cubic Ag(100) on a cubic SrTe(100) substrate by r2SCAN+rVV10 with HSE06 band edges (remark: this method failed a lab check: a barrier's change between two metals on one substrate) => barrier height Φ_Bn 0.644 eV, barrier height Φ_Bp 1.55 eV
Fm-3m ScSe(100) on Pnma Ca2GeO4(100), fit 2 by r2SCAN+rVV10 => shortest nearest-neighbour distance across the interface 2.10 Å, interfacial dipole 2.45 eV
cubic Ag(111)/hexagonal K₃As(0001) by r2SCAN+rVV10 => shortest nearest-neighbour distance across the interface 2.78 Å, interfacial dipole 3.03 eV
bilayer with YOBr on top of WSe₂ by r2SCAN+rVV10 => interlayer binding energy 13.2 meV Å⁻², vdW gap width 3.57 Å, interfacial dipole -0.0810 eV